{"formula": "sodium iron oxide (Na4Fe5O10)", "sg": "No. 2", "xc": "r2SCAN+U+rVV10", "shear modulus [GPa]": 62, "Young's modulus (Y) [GPa]": 158}
{"formula": "dysprosium scandium sulfide (Dy3ScS6)", "sg": "No. 206", "xc": "r²SCAN", "shear modulus [GPa]": 31, "Young's modulus (Y) [GPa]": 80}